Simulation summary

amorphous GaZnO_x (Ga/Zn = 1/1), Zn atom (bonded to 4 O; 2.38 Å from the defect) at an O vacancy holding two H (charge +2; as one H on metal and a hydroxyl; the missing O was bonded to 2 Ga and 1 Zn; nearest metals Ga at 1.8 Å, Zn at 2.2 Å, Ga at 2.9 Å, Zn at 3.1 Å and Ga at 3.2 Å)
functional: LAK on r2SCAN geometries
remark: such values missed their lab check; a learned potential made the glass
⁶⁷Zn NQCC (C_Q): 17.8 MHz

amorphous InZnO_x (In/Zn = 1/5), Zn atom (bonded to 4 O; 3.30 Å from the defect) at interstitial H (charge +1; as a hydroxyl; nearest metals Zn at 2.3 Å, Zn at 2.4 Å, Zn at 2.8 Å, Zn at 2.8 Å and Zn at 2.8 Å)
functional: HSE06 on r2SCAN geometries
remark: such values missed their lab check; a learned potential made the glass
⁶⁷Zn NQCC (C_Q): 27.2 MHz

amorphous In-Ga-Zn oxide (In:Ga:Zn = 1:3:6), Zn atom (bonded to 4 O; 2.03 Å from the defect) at an O vacancy (charge +2; the missing O was bonded to 1 Ga and 3 Zn; nearest metals Zn at 2.0 Å, Zn at 2.5 Å, Zn at 2.8 Å, Zn at 2.8 Å and Ga at 3.0 Å)
functional: HSE06 on r2SCAN geometries
remark: such values missed their lab check; a learned potential made the glass; includes a lasting rearrangement of the glass
⁶⁷Zn NQCC (C_Q): 36.2 MHz

amorphous GaZnO_x (Ga/Zn = 1/5), Zn atom (with a share of the trapped electrons; neighbours O at 1.99, 2.02 and 2.31 Å; nearest metal Zn at 2.42 Å; 3.27 Å from the defect) at interstitial H (charge -1; as a hydroxyl; nearest metals Zn at 2.5 Å, Zn at 2.5 Å, Zn at 3.3 Å, Zn at 3.4 Å and Zn at 3.6 Å)
functional: LAK on r2SCAN geometries
remark: such values missed their lab check; a learned potential made the glass; it may ionize in a larger cell; metals trap two of the electrons, and in HSE06 such forms are almost never as stable as charge +1
⁶⁷Zn NQCC (C_Q): 22.4 MHz
EFG asymmetry parameter η: 0.23

amorphous GaZnO_x (Ga/Zn = 5/1), Zn atom (bonded to 5 O at 1.99 to 2.09 Å), pristine, quenched model 6
functional: LAK on r2SCAN geometries
remark: such values missed their lab check; a learned potential made the glass
⁶⁷Zn NQCC (C_Q): 17.3 MHz

amorphous InZnO_x (In/Zn = 1/2), Zn atom (bonded to 4 O; 3.19 Å from the defect) at an O vacancy with one H 2.5 Å away (charge -1; as H on metal; the missing O was bonded to 1 In and 3 Zn; the metals nearest to the vacant site are In at 1.6 Å, Zn at 1.8 Å, Zn at 1.8 Å, Zn at 2.1 Å and In at 3.4 Å)
functional: r2SCAN meta-GGA
remark: such values missed their lab check; a learned potential made the glass; it may ionize in a larger cell; metals trap two of the electrons, and in HSE06 such forms are almost never as stable as charge +1
⁶⁷Zn NQCC (C_Q): 21.7 MHz
EFG asymmetry parameter η: 0.79

amorphous In-Ga-Zn oxide (In:Ga:Zn = 2:1:3), Zn atom (bonded to 5 O; 2.71 Å from the defect) at interstitial H (charge +1; as a hydroxyl; nearest metals In at 2.5 Å, In at 2.6 Å, Ga at 2.6 Å, Zn at 2.7 Å and In at 2.7 Å)
functional: LAK on r2SCAN geometries
remark: such values missed their lab check; a learned potential made the glass
⁶⁷Zn NQCC (C_Q): -22.2 MHz

amorphous Ga-Zn oxide (Ga:Zn = 1:2), Zn atom (bonded to 4 O at 1.95 to 2.12 Å), defect-free, quenched sample 5
functional: r2SCAN with semicore states
remark: such values missed their lab check; a learned potential made the glass
⁶⁷Zn NQCC (C_Q): 26.0 MHz

low-density amorphous structure of InGaZnO<sub>4</sub> at 4.75 grams per cubic centimetre, Zn atom (bonded to 4 O; 1.98 Å from the defect) at an O vacancy (charge +2; the missing O was bonded to 1 In and 3 Zn; nearest metals Zn at 2.0 Å, Zn at 2.5 Å, In at 2.5 Å, Zn at 2.9 Å and Zn at 3.2 Å)
functional: HSE06 on r2SCAN geometries
remark: such values missed their lab check; a learned potential made the glass; the sign means little, as η is near 1
⁶⁷Zn NQCC (C_Q): -11.9 MHz

amorphous InZnO_x (In/Zn = 2/1), Zn atom (bonded to 4 O; 3.23 Å from the defect) at interstitial H (charge -1; as a hydroxyl; nearest metals In at 2.4 Å, In at 2.7 Å, In at 2.7 Å, In at 2.8 Å and Zn at 2.8 Å)
functional: LAK on r2SCAN geometries
remark: such values missed their lab check; a learned potential made the glass; the structure isn't a minimum in HSE06; it may ionize in a larger cell; metals trap two of the electrons, and in HSE06 such forms are almost never as stable as charge +1
⁶⁷Zn NQCC (C_Q): 23.5 MHz